## ordered HfSe1.5S0.5 (P-3m1, trigonal)
r²SCAN+rVV10 results
mean on site force constant (Hf): 167 N/m
mean on site force constant (Se): 127 N/m
mean on site force constant (S): 130 N/m

## MoTa2O6 (P-31m, trigonal)
r²SCAN+U results
mean on site force constant (Ta): 431 N/m
mean on site force constant (Mo): 294 N/m
mean on site force constant (O): 218 N/m

## Te2SeO7 (Pmn2_1, orthorhombic)
r²SCAN+rVV10 results
mean on site force constant (Te): 377 N/m
mean on site force constant (Se): 887 N/m
mean on site force constant (O): 233 N/m

## Ba4OF6 (P6_3mc, hexagonal)
DFT (r2SCAN) results
mean on site force constant (Ba): 116 N/m
mean on site force constant (O): 138 N/m
mean on site force constant (F): 44 N/m

## diyttrium triselenide (Y2Se3) (Fddd, orthorhombic)
r²SCAN+rVV10 results
mean on site force constant (Y): 126 N/m
mean on site force constant (Se): 99 N/m

## Zn4Ag3F12 (Im-3, cubic)
DFT (r2SCAN) results
mean on site force constant (Ag): 95 N/m
mean on site force constant (Zn): 158 N/m
mean on site force constant (F): 85 N/m

## Zr5Te4 (I4/m, tetragonal)
DFT (r2SCAN) results
mean on site force constant (Zr): 140 N/m
mean on site force constant (Te): 130 N/m

## Ag2Sc (I4/mmm, tetragonal)
DFT (r2SCAN) results
mean on site force constant (Sc): 109 N/m
mean on site force constant (Ag): 77 N/m

## AuNa2RbO2 (Pnnm, orthorhombic)
DFT (r2SCAN) results
mean on site force constant (Rb): 39 N/m
mean on site force constant (Na): 60 N/m
mean on site force constant (Au): 211 N/m
mean on site force constant (O): 144 N/m

## IrTiBaO6 (P312, trigonal)
DFT (r2SCAN) results
mean on site force constant (Ba): 77 N/m
mean on site force constant (Ti): 260 N/m
mean on site force constant (Ir): 714 N/m
mean on site force constant (O): 206 N/m

## IrCa7N6 (Ibam, orthorhombic)
DFT (r2SCAN) results
mean on site force constant (Ca): 124 N/m
mean on site force constant (Ir): 329 N/m
mean on site force constant (N): 145 N/m

## W3MoTe2Se6 (P-6m2)
r²SCAN+rVV10 results
mean on site force constant (W): 350 N/m
mean on site force constant (Mo): 299 N/m
mean on site force constant (Te): 182 N/m
mean on site force constant (Se): 197 N/m

## V4Zr9S (Cmcm, orthorhombic)
DFT (r2SCAN) results
mean on site force constant (Zr): 105 N/m
mean on site force constant (V): 91 N/m
mean on site force constant (S): 125 N/m

## perovskite rubidium cobalt trifluoride
r²SCAN+U results
mean on site force constant (Rb): 58 N/m
mean on site force constant (Co): 191 N/m
mean on site force constant (F): 84 N/m

## gold diantimonide (AuSb2) (Pa-3, cubic)
DFT (r2SCAN) results
mean on site force constant (Au): 109 N/m
mean on site force constant (Sb): 107 N/m

## SnCrAgS4 (Imma, orthorhombic)
DFT (r2SCAN) results
mean on site force constant (Ag): 60 N/m
mean on site force constant (Cr): 176 N/m
mean on site force constant (Sn): 168 N/m
mean on site force constant (S): 138 N/m

## A15 AlV3
DFT (r2SCAN) results
mean on site force constant (V): 120 N/m
mean on site force constant (Al): 161 N/m

## TaScSi2O8 (I-4m2, tetragonal)
DFT (r2SCAN) results
mean on site force constant (Sc): 268 N/m
mean on site force constant (Ta): 485 N/m
mean on site force constant (Si): 739 N/m
mean on site force constant (O): 329 N/m

## VCr3GaTe8 (R3m, rhombohedral)
r²SCAN+rVV10 results
mean on site force constant (Ga): 119 N/m
mean on site force constant (Cr): 125 N/m
mean on site force constant (V): 96 N/m
mean on site force constant (Te): 105 N/m

## MnInVF6 (C2)
r²SCAN+U results
mean on site force constant (Mn): 163 N/m
mean on site force constant (In): 24 N/m
mean on site force constant (V): 393 N/m
mean on site force constant (F): 102 N/m

## Cs3Na2SnP3 (Cmce)
r²SCAN+rVV10 results
mean on site force constant (Cs): 28 N/m
mean on site force constant (Na): 41 N/m
mean on site force constant (Sn): 157 N/m
mean on site force constant (P): 84 N/m

## SnBiAgS3 (P2_1/m, monoclinic)
r²SCAN+rVV10 results
mean on site force constant (Ag): 55 N/m
mean on site force constant (Bi): 100 N/m
mean on site force constant (Sn): 44 N/m
mean on site force constant (S): 73 N/m

## TaAgS3 (Cmcm, orthorhombic)
DFT (r2SCAN) results
mean on site force constant (Ag): 63 N/m
mean on site force constant (Ta): 283 N/m
mean on site force constant (S): 163 N/m

## Bi2Te3 (P-3m1)
r²SCAN+rVV10 results
mean on site force constant (Bi): 73 N/m
mean on site force constant (Te): 66 N/m

## La2CuP2O (C2/m)
DFT (r2SCAN) results
mean on site force constant (La): 144 N/m
mean on site force constant (Cu): 92 N/m
mean on site force constant (P): 126 N/m
mean on site force constant (O): 113 N/m

## cadmium diarsenide (CdAs2) (I4_122, tetragonal)
r²SCAN+rVV10 results
mean on site force constant (Cd): 73 N/m
mean on site force constant (As): 149 N/m

## IrScCaO6 (P-31c, trigonal)
DFT (r2SCAN) results
mean on site force constant (Ca): 98 N/m
mean on site force constant (Sc): 190 N/m
mean on site force constant (Ir): 777 N/m
mean on site force constant (O): 198 N/m

## BiY3Li4Se8 (R-3m, rhombohedral)
DFT (r2SCAN) results
mean on site force constant (Li): 13 N/m
mean on site force constant (Y): 120 N/m
mean on site force constant (Bi): 102 N/m
mean on site force constant (Se): 84 N/m

## Ga3LaBaO7 (Cmm2, orthorhombic)
DFT (r2SCAN) results
mean on site force constant (Ba): 107 N/m
mean on site force constant (La): 168 N/m
mean on site force constant (Ga): 382 N/m
mean on site force constant (O): 212 N/m

## TlSc3(BO3)4 (R32)
DFT (r2SCAN) results
mean on site force constant (Tl): 134 N/m
mean on site force constant (Sc): 262 N/m
mean on site force constant (B): 607 N/m
mean on site force constant (O): 324 N/m

## Ti4N3 (Cmmm, orthorhombic)
DFT (r2SCAN) results
mean on site force constant (Ti): 235 N/m
mean on site force constant (N): 251 N/m

## Sr3CaTe4 (Cmmm)
r²SCAN+rVV10 results
mean on site force constant (Sr): 67 N/m
mean on site force constant (Ca): 53 N/m
mean on site force constant (Te): 68 N/m